Simulation summary

Crystal, Space group, System, Functional, Remark, ⁹¹Zr quadrupole coupling constant CQ [MHz]
monoclinic ZrO2, P21/c, "Sc on Zr's site next to a vacancy of O, charge 0, spin 1/2, on the O site with 3 Zr at a mean 2.09 Å, about C1 symmetry, nucleus: Zr with 6 O at 2.04 to 2.26 Å, 3.45 Å from the atom with the most spin", r2SCAN on HSE06 geometries, not checked against measurements, -43.7
ordered Hf₀.₅Zr₀.₅O₂, "Pc, No. 7", "Ta substituting for Hf complexed with a H interstitial, polar orthorhombic phase, Hf and Zr in alternate (001) planes, charge +1, spin 1/2, about C1 symmetry, nucleus: Zr with 7 O at 2.04 to 2.25 Å, 3.46 Å from the atom with the most spin", DD-PBE0 on HSE06 geometries, "not checked against measurements; this charge is never the stable one; the sign means little, as η is near 1", -18.6